Simulation summary

Formula & System & Method & Remark & ¹⁴N isotropic hyperfine coupling constant [MHz] & ¹⁴N anisotropic hyperfine constant b (A∥ = a + 2b) [MHz] & e²Qq/h (¹⁴N) [MHz] & Atomic spin population (Voronoi partitioning) [electrons] \\
\hline
wurtzite AlN & B–Zr defect pair (B_Al–Zr_Al), charge -1, spin 1, about Cs symmetry, nucleus: N with 3 Al at 1.83 to 1.85 Å and 1 Zr at 2.40 Å, 2.4 Å from the atom with the most spin & PBEsol on HSE06 geometries & sensitive to the k-mesh & 3.24 & -0.71 & 0.21 & 0.098 \\